Simulation summary

1. C$_{6}$H$_{6}$N$_{2}$OS$_{2}$ [P2$_{1}$, no. 4]: r2SCAN+rVV10 pressure derivative of the band gap -103 meV/GPa, calculated band gap volume deformation potential 1.36 eV, calculated rate of change of the minimum vertical gap with the natural logarithm of volume 1.30 eV, bulk modulus 13.2 GPa
2. Al$_{2}$Ir$_{3}$Mg [P4/mmm, no. 123]: r2SCAN absolute value of eQV_zz/h at the aluminum nucleus 0.520 MHz, highest-frequency Al NQR line 0.156 MHz
3. Ba3SrPd [Pm-3m]: r2SCAN CIE L* 79, CIE 1976 a* coordinate 6, b* value 24, colour coordinate C* (CIELAB) 24
4. Ba$_{2}$BiNa$_{3}$Sb$_{2}$Yb [Amm2, no. 38]: r2SCAN+rVV10 absolute value of eQV_zz/h at the bismuth nucleus 141 MHz, highest-frequency Bi NQR line 23.5 MHz, principal component of the electric field gradient at the antimony site 2.86 ×10²¹ V/m², Sb-site field-gradient asymmetry parameter 0.35, absolute value of eQV_zz/h at the antimony nucleus 37.6 MHz, highest-frequency Sb NQR line 11.0 MHz
5. CdSe$_{2}$Zn [Cm, no. 8]: r2SCAN+rVV10 per-atom electron population of the occupied Cd(4d) states 10, occupied Cd 4d band centre relative to the VBM -7.98 eV, per-atom electron population of the occupied Zn(3d) states 10, occupied Zn 3d band centre relative to the VBM -6.38 eV, per-atom electron population of the occupied Se(4p) states 5.2, occupied Se 4p band centre relative to the VBM -2.30 eV
6. CuHf$_{4}$Ir$_{3}$ [Pmm2, no. 25]: r2SCAN Fermi-level density of states g(E$_{F}$) in the presence of SOC 0.52 per eV per atom, cohesive energy E$_{c}$ including the spin-orbit interaction 6.72 eV atom⁻¹
7. Ac$_{4}$CuO$_{7}$ [C2/m, no. 12]: r2SCAN+U calculated smallest valence-to-conduction band separation at the same k-point 1.64 eV, calculated SOC-corrected band gap 1.52 eV
8. C$_{4}$H$_{12}$Cl$_{2}$PdS$_{2}$ [P2$_{1}$/c, no. 14]: r2SCAN+rVV10 average Pd Bader charge 0.50 e, average C Bader charge -0.16 e, average H Bader charge 0.09 e, average S Bader charge 0.12 e, average Cl Bader charge -0.55 e
9. Al$_{3}$PtY [I4mm, no. 107]: r2SCAN CIE L* 80, CIE 1976 a* coordinate 1, b* value 3, colour coordinate C* (CIELAB) 3
10. Ga$_{3}$Pd$_{2}$Sr$_{2}$ [C2/m, no. 12]: r2SCAN elastic tensor component C$_{11}$ 84.5 GPa, elastic tensor component C$_{12}$ 32.7 GPa, elastic tensor component C$_{13}$ 20.7 GPa, elastic tensor component C$_{22}$ 90.3 GPa, elastic tensor component C$_{23}$ 45.3 GPa, elastic tensor component C$_{33}$ 79.7 GPa
11. CoCuS$_{4}$Ti [Imma, no. 74]: r2SCAN absolute value of eQV_zz/h at the cobalt nucleus 7.37 MHz, highest-frequency Co NQR line 1.57 MHz, principal component of the electric field gradient at the titanium site -1.48 ×10²¹ V/m², Ti-site field-gradient asymmetry parameter 0.73, absolute value of eQV_zz/h at the titanium nucleus 8.83 MHz, highest-frequency Ti NQR line 1.79 MHz
12. NaLi5F6 [C2/m]: r2SCAN energy above the hull (EAH) 31 meV per atom, cohesive energy per atom 4.29 eV atom⁻¹, ρ 2.73 g/cc